compound	symmetry	system	functional	remark	result
trigonal Se	P3221	-	PET-MAD-S 1.6 (machine-learned potential)	-	lowest optical phonon at the zone centre (negative if imaginary) 73.16 cm⁻¹
InGaAlP3	P3m1, trigonal	-	PET-OMAD-S (machine-learned potential)	-	lowest optical phonon at the zone centre (negative if imaginary) 37.23 cm⁻¹
rhombohedral Al4C3	-	-1.5% isotropic strain within the (0001) plane	CHGNet 0.3.0 (machine-learned potential)	-	lowest optical phonon at the zone centre (negative if imaginary) 131.2 cm⁻¹
marcasite-type RuP2	Pnnm	+1.5% biaxial strain in the (100) plane	CHGNet 0.3.0 (machine-learned potential)	doubtful: it relaxed to a cell whose proportions differ from the given one's by over 8%	lowest optical phonon at the zone centre (negative if imaginary) -108.3 cm⁻¹
KScHf2O6	I-42m, tetragonal	-	SevenNet-0 (machine-learned potential)	-	lowest optical phonon at the zone centre (negative if imaginary) -208.1 cm⁻¹
GaAlO3	R-3c	-	PBE+D3(BJ)	-	lowest optical phonon at the zone centre (negative if imaginary) -154.6 cm⁻¹
HfSiC2	R3m, rhombohedral	+2.25% isotropic strain within the (0001) plane	PBE	-	lowest optical phonon at the zone centre (negative if imaginary) 141.0 cm⁻¹; mean electronic relative permittivity 11.47; long-wavelength refractive index (mean over directions) 3.387
PdSeS	Pca21, orthorhombic	+1.5% isotropic strain within the (001) plane	rVV10	-	lowest optical phonon at the zone centre (negative if imaginary) 24.15 cm⁻¹
AuScCl4	C2/m	-	PBE+D3(BJ)	-	lowest optical phonon at the zone centre (negative if imaginary) -97.87 cm⁻¹
orthorhombic InVO4	-	-	PBEsol	-	lowest optical phonon at the zone centre (negative if imaginary) 101.9 cm⁻¹; mean electronic relative permittivity 4.138; long-wavelength refractive index (mean over directions) 2.034
ZrTi2	P6/mmm, hexagonal	+1% isotropic strain within the (0001) plane	SevenNet-0 (machine-learned potential)	-	lowest optical phonon at the zone centre (negative if imaginary) -56.70 cm⁻¹
Al4TeSe2S	P3m1, trigonal	shear strain of +0.75% between the [1-100] and [0001] directions	PBE+D3(BJ)	-	lowest optical phonon at the zone centre (negative if imaginary) 23.20 cm⁻¹
ScInN2	P-3m1, trigonal	-	PBE	-	lowest optical phonon at the zone centre (negative if imaginary) 73.21 cm⁻¹
Tl3Br2I	P-6m2, hexagonal	-	PBEsol	-	lowest optical phonon at the zone centre (negative if imaginary) 29.16 cm⁻¹; mean electronic relative permittivity 5.595; long-wavelength refractive index (mean over directions) 2.365
CuPt-ordered InAlP2	R3m, rhombohedral	-4.5% isotropic strain within the (0001) plane	PBE	-	lowest optical phonon at the zone centre (negative if imaginary) 72.60 cm⁻¹
In2Ga3N5	C2	-	SevenNet-l3i5 (machine-learned potential)	-	lowest optical phonon at the zone centre (negative if imaginary) 128.6 cm⁻¹
CsCl-type HfOs	-	(111) plane strained biaxially by +2%, remaining dimensions unchanged	rev-vdW-DF2	-	lowest optical phonon at the zone centre (negative if imaginary) 137.6 cm⁻¹
GeTiO4	Cmmm	on the lattice of GeSiO4	PBE	-	lowest optical phonon at the zone centre (negative if imaginary) -103.0 cm⁻¹; mean electronic relative permittivity 5.577; long-wavelength refractive index (mean over directions) 2.361
In4Ga2P3Sb3	Cm, monoclinic	-	MACE-MPA-0+D3(BJ) (machine-learned potential)	-	lowest optical phonon at the zone centre (negative if imaginary) 35.97 cm⁻¹
AgCuS	Cmcm, orthorhombic	-1.2% isotropic strain within the (010) plane	PBE	-	lowest optical phonon at the zone centre (negative if imaginary) 39.05 cm⁻¹
TaAl	P4/mmm, tetragonal	uniaxial strain ∥ [001]: +2%	PET-OMat-S (machine-learned potential)	-	lowest optical phonon at the zone centre (negative if imaginary) 208.2 cm⁻¹
ZnO	F-43m	+0.8% uniaxial strain along [111]	PET-MAD-S 1.6+D3(BJ) (machine-learned potential)	-	lowest optical phonon at the zone centre (negative if imaginary) 394.5 cm⁻¹
WMoO6	P4mm, tetragonal	at 3 GPa	LDA	-	lowest optical phonon at the zone centre (negative if imaginary) -781.2 cm⁻¹
Li3SrScTe4	P-43m, cubic	-	PBE	-	lowest optical phonon at the zone centre (negative if imaginary) 43.11 cm⁻¹; mean electronic relative permittivity 5.415; long-wavelength refractive index (mean over directions) 2.327; birefringence (extraordinary less ordinary index) 0.000
Ge4SSe3	Imma, orthorhombic	-	SevenNet-l3i5 (machine-learned potential)	-	lowest optical phonon at the zone centre (negative if imaginary) -131.3 cm⁻¹
Sc2CaSnO6	R3, rhombohedral	-	MACE-MPA-0 (machine-learned potential)	-	lowest optical phonon at the zone centre (negative if imaginary) 164.4 cm⁻¹
InGaS2	P-6m2	-	optB88-vdW	-	lowest optical phonon at the zone centre (negative if imaginary) -37.34 cm⁻¹
KCuTiN2	P-4m2	-	PET-MAD-S 1.6 (machine-learned potential)	-	lowest optical phonon at the zone centre (negative if imaginary) 73.72 cm⁻¹
graphite (C)	P63/mmc	-2.4% biaxial strain in the (0001) plane	GFN1-xTB (tight binding)	-	lowest optical phonon at the zone centre (negative if imaginary) 20.81 cm⁻¹
Sc2InAlO6	P-6m2, hexagonal	-	PBEsol	-	lowest optical phonon at the zone centre (negative if imaginary) -130.2 cm⁻¹
SiGe	P3m1, trigonal	(0001) plane strained biaxially by +1.6%, remaining dimensions unchanged	PET-OMAD-S (machine-learned potential)	-	lowest optical phonon at the zone centre (negative if imaginary) 55.97 cm⁻¹
Mg3ZnSi2O8	Pmc21, orthorhombic	-	rigid-ion Morse (force field)	-	lowest optical phonon at the zone centre (negative if imaginary) 48.20 cm⁻¹